Calculated properties

[r²SCAN] MnK2Te2 (space group Ibam): misfit strain for the best simple lattice match to Fe(001) = 23.4 %